Computed values

crystal  symmetry  theory  result  measured
C18H18Eu2N2O22  P-1  r2SCAN+rVV10  other spins edge below the valence band top 0.13 eV; other spins edge above the conduction band bottom 2.51 eV  -
CoRh5Ir4  P4/mmm  r2SCAN meta-GGA  volume 14 Å³/atom  -
Mg3Te4O11  P-1  r2SCAN shifted to the HSE06 gap  refractive index at 589 nm (at 39° from a) 1.96; refractive index at 589 nm (at 48° from c) 2.09; refractive index at 589 nm (at 28° from b) 2.10  -
CsMg4Sb3  P4/mmm  r2SCAN+rVV10 shifted to the HSE06 gap  refractive index at long wavelengths 2.86; electronic permittivity 8.20; refractive index at 589 nm 3.32; birefringence at long wavelengths 0.001; birefringence at 589 nm 0.026; onset of direct absorption at 1 per μm 2.48 eV  -
TbCo2B2  I4/mmm  r2SCAN meta-GGA  states at the Fermi level 0.29 per eV per atom  -
SrBiO2Cl  Cmcm  r2SCAN meta-GGA  electrons per atom (filled shells, Bi 6s) 1.6; band centre from the valence band top (filled shells, Bi 6s) -8.08 eV; electrons per atom (filled shells, Bi 6p) 1.5; band centre from the valence band top (filled shells, Bi 6p) -3.00 eV; electrons per atom (filled shells, O 2p) 5.1; band centre from the valence band top (filled shells, O 2p) -1.93 eV  -
La4RhSi3  Pmm2  r2SCAN meta-GGA  bulk modulus 64 GPa  -
ErRhSi  Pnma  r2SCAN meta-GGA  states at the Fermi level 0.39 per eV per atom  -
Co6AgP4  P-6m2  r2SCAN meta-GGA  electrons per atom (filled shells, Co 3d) 8.0; band centre from the Fermi level (filled shells, Co 3d) -2.31 eV; electrons per atom (filled shells, Ag 4d) 9.7; band centre from the Fermi level (filled shells, Ag 4d) -5.49 eV; electrons per atom (filled shells, P 3p) 3.7; band centre from the Fermi level (filled shells, P 3p) -5.69 eV  -
Ba2MgIn2Bi4  C2/m  r2SCAN+rVV10  energy of formation -0.6 eV/atom  -
C6H12N2O7P2  P-1  r2SCAN+rVV10 shifted to the HSE06 gap  onset of direct absorption at 1 per μm 5.65 eV; computed onset above band gap 0.09 eV; onset of direct absorption at 10 per μm 5.66 eV; direct absorption at 589 nm 0.00 per μm; efficiency of an ideal solar cell 0.5 μm thick by direct absorption 0.0 %  -
antifluorite dipotassium hexachloroplatinate  -  r2SCAN+rVV10  energy above hull 0.0 meV/atom; cohesive energy 3.28 eV/atom; density 3.58 g/cm³; formation energy with spin-orbit coupling -1.525 eV/atom  density 3.5 g/cm³, formation enthalpy -1239 kJ/mol, or -1.427 eV/atom (298 K)
NaTlF2  P4/nmm  r2SCAN+rVV10 shifted to the HSE06 gap  refractive index at long wavelengths 1.89; electronic permittivity 3.57; refractive index at 589 nm 1.97; birefringence at long wavelengths 0.071; birefringence at 589 nm 0.092; Abbe number 15  -
La3ScAl8  R3m  r2SCAN meta-GGA  resistivity times mean free path along worst axis 22.9 ×10⁻¹⁶ Ω m²  -
PSe3Cl  P2_1  r2SCAN+rVV10  electron density of states mass 0.96 m_e; effective density of conduction states at 300 K 2.4e+19 per cm³; distance to the next conduction band 0.35 eV; hole mass 1.6 m_e; hole density of states mass 4.3 m_e; effective density of valence states at 300 K 2.2e+20 per cm³  -
Mn3VS6  R3  r2SCAN meta-GGA  mean Bader basin volume (Mn) 10.1 Å³; mean Bader basin volume (V) 9.8 Å³; mean Bader basin volume (S) 23.0 Å³  -
Ca2Pd17  R-3m  r2SCAN meta-GGA  nearest neighbours (Pd–Pd) 2.61 Å; nearest neighbours (Ca–Pd) 3.17 Å  -
La4CuN  Pmmn  r2SCAN meta-GGA  field gradient Vzz (Cu) 5.78 ×10²¹ V/m²; field gradient's asymmetry (Cu) 0.78; quadrupole coupling size (Cu) 30.8 MHz; highest NQR line (Cu) 16.9 MHz; field gradient Vzz (N) 1.63 ×10²¹ V/m²; field gradient's asymmetry (N) 0.35  -
Cs2CaEuSb2  P-4m2  r2SCAN+rVV10  quadrupole coupling size (Ca) 1.70 MHz; highest NQR line (Ca) 0.364 MHz; field gradient Vzz (Eu) 7.09 ×10²¹ V/m²; field gradient's asymmetry (Eu) 0.00; quadrupole coupling size (Eu) 155 MHz; highest NQR line (Eu) 46.5 MHz  -
Ba3Zn3Bi  P6_3/m  r2SCAN meta-GGA  permittivity at 633 nm (ε1) 2.1; permittivity at 633 nm (ε2) 13  -
Sc2CoPt9  P4/mmm  r2SCAN meta-GGA  nearest neighbours (Co–Pt) 2.74 Å; nearest neighbours (Pt–Pt) 2.74 Å; nearest neighbours (Sc–Pt) 2.79 Å  -
Sr2AgGa  Amm2  r2SCAN meta-GGA  elastic constant (C44) 16.3 GPa; elastic constant (C55) 14.7 GPa; elastic constant (C66) 14.0 GPa  -
Cs3NpO4(OH)2·3H2O  C2/c  r2SCAN with spin–orbit coupling  r2SCAN gap with the coupling 1.56 eV  -
CuZrF6·4H2O  P21/c  HSE06 hybrid DFT  sizes of the largest moments within atomic spheres (Cu) 0.81 μB  -
PrPt4In  F-43m  r2SCAN meta-GGA  colour CIELAB (L*) 81; colour CIELAB (a*) -3; colour CIELAB (b*) 1; colour CIELAB (C*) 3  -
Y2CuGe2O8  Cm  r2SCAN meta-GGA  elastic constant (C44) 59.9 GPa; elastic constant (C55) 64.4 GPa; elastic constant (C66) 23.4 GPa; elastic constant (C15) -16.5 GPa; elastic constant (C25) -2.4 GPa; elastic constant (C35) -46.0 GPa  -
Na2LiGaF6  P2_1/c  r2SCAN meta-GGA  field gradient Vzz (Na) -0.57 ×10²¹ V/m²; field gradient's asymmetry (Na) 0.26; quadrupole coupling size (Na) 1.44 MHz; highest NQR line (Na) 0.726 MHz; field gradient Vzz (Li) 0.016 ×10²¹ V/m²; field gradient's asymmetry (Li) 0.84  -
YAuIn  P6_3/mmc  r2SCAN meta-GGA  permittivity at 633 nm (ε1) -6.6; permittivity at 633 nm (ε2) 21  -
HfRuB4  Cmmm  r2SCAN meta-GGA  colour CIELAB (L*) 75; colour CIELAB (a*) 1; colour CIELAB (b*) 1; colour CIELAB (C*) 1  -
Hf2Co2Ag  P4/mbm  r2SCAN meta-GGA  mean Bader charge (Hf) 1.51 e; mean Bader charge (Co) -1.13 e; mean Bader charge (Ag) -0.76 e  -
LaY2Au2Zn2Si4  Immm  r2SCAN meta-GGA  electrons per atom (filled shells, La 5d) 2.5; band centre from the Fermi level (filled shells, La 5d) -2.41 eV; electrons per atom (filled shells, La 4f) 0.2; band centre from the Fermi level (filled shells, La 4f) -1.99 eV; electrons per atom (filled shells, Y 4d) 2.3; band centre from the Fermi level (filled shells, Y 4d) -2.41 eV  -
YIn3Se4  R-3m  r2SCAN+rVV10  computed band gap 0.1 eV  -